amorphous phase of In-Ga-Zn-O with 2:1:1 cation stoichiometry, O atom (neighbours Zn at 1.95 Å (which has 4 O), In at 2.16 Å (6 O), In at 2.18 Å (6 O), In at 2.24 Å (5 O)), quenched, defect-free, sample ID 6, 1 eV broadening applied, energy calibrant: measured ZnO peak by r2SCAN with a full core hole (remark: such values missed their lab check; a learned potential made the glass) → E_onset (O K-edge, σ = 0.25 Mb) 531.86 eV, E_centroid (O K-edge XAS, 528–548 eV) 538.41 eV, photon energy of the 1st of 4 absorption maxima at the oxygen K edge 533.3 eV, O K-edge NEXAFS peak energy (2nd peak out of 4) 536.7 eV, E_peak (O K-edge absorption, peak 3 of 4) 540.4 eV, oxygen K-edge absorption peak energy (4th of 4 peaks) 546.7 eV